fluorinated (-111) surface of monoclinic ZrO2 with 18.0 F atoms per nm², top Zr atom (originally bonded to 6 F; already out on the surface, 6.4 Å from its lattice site) carrying 4 OH (the surface has 4 F fewer), in a rebuilt form of the surface, 1.33 nm² cell
functional: r2SCAN+rVV10
remark: a state may be metastable; the surface has many rebuilt forms, and lower ones may exist; the surface is metastable, as it has a lower form
q_Bader(Zr): 2.74 e
Q_Bader(ligands, total): -2.60 e
outward displacement Δz of the zirconium atom: -0.78 Å
shortest Zr–surface bond length: 2.35 Å
number of bonds still linking the Zr atom to the surface: 1